crystal & symmetry & method & remark & highest Γ-point phonon frequency [cm⁻¹] \\
\hline
Ca4P2IBr & P2/m & PBEsol & without LO-TO splitting & 291 \\